| compound | symmetry | case | theory | remark | result |
|---|---|---|---|---|---|
| Mg2ZnO3 | I4/mmm | +1% biaxial strain parallel to (100), zero out-of-plane strain | GGA-PBEsol | doubtful | hole mass (harmonic mean over directions) 0.844 m_e |
| Cs2LiCoC6N6 | Fm-3m | - | HSE | - | computed smallest direct gap 6.793 eV; hole mass (harmonic mean over directions) 3.710 m_e |
| Co2AuSn4 | R-3m | at 2.5 GPa | MS-PBEl | - | density of states within about 0.2 eV of the Fermi level 0.468 states/eV per atom |
| HfZr2S3Se3 | R3 | -1% axial strain in the [11-20] direction | r2SCAN+D3(BJ) | doubtful | mean electron mass 0.58 m_e |
| RbNaRhF6 | P312 | - | DFT-LDA | - | net moment 0.11 μB/atom |
| Sr2TiBiSe6 | R-3 | - | HSE | - | computed band gap 0.00 eV |
| Fe2Si | P-3m1 | no spin | PBEsol+SOC | - | density of states within about 0.4 eV of the Fermi level 1.547 states/eV per atom; energy relative to the ferromagnetic start 195.7 meV per Fe atom |
| PtNO2F6 | Cmmm | at p = 2 GPa | rev-vdW-DF2 | - | net moment 0.10 μB/atom |
| C4H4TlI3N2 | P-1 | - | r2SCAN+rVV10 | doubtful | mean electron mass 1.75 m_e |
| CuCd2InSe4 | Cm | - | GGA-PBEsol | - | energy of formation -0.45 eV/atom |
| LaMnIn5 | P4/mmm | - | rMS-RPBEl | - | density of states within about 0.2 eV of the Fermi level 0.542 states/eV per atom; spin polarisation near the Fermi level -17.08 %; largest spin moment on one atom 3.368 μB |
| AlBN2 | P-4m2 | - | GGA-PBEsol | - | volume 8.0 Å³/atom |
| BaHSeI | P63mc | - | DD-PBE0 | - | computed band gap 5.23 eV |
| Ta3WCN2 | Imm2 | - | PET-OMAD-S (machine-learned potential) | - | energy of formation -0.78 eV/atom |
| LaLuAl2O6 | P-3m1 | - | GGA-PBEsol | - | mean electron mass 0.38 m_e |
| Cu2GeSSe2 | Cmc21 | [100], [010] shear strain component = +2.25% | GGA-PBEsol | doubtful: the gap is so narrow that the bands may be crossed or inverted | computed band gap 0.09 eV |